Computed values

crystal, space group, system, functional, remark, "formation energy relative to the most stable Rh site in the extreme Co-rich limit, where a native defect has zero formation energy [eV]", "formation energy relative to the most stable Rh site in the extreme Si-rich limit, where a native defect has zero formation energy [eV]", "formation energy relative to the most stable Rh site, at the midpoint of the chemical potential range [eV]"
cobalt disilicide (CoSi2), "Fm-3m, #225", "added Rh atom, kick-out configuration on an Co site", r2SCAN, not checked against measurements, 0.03, 0.96, 0.50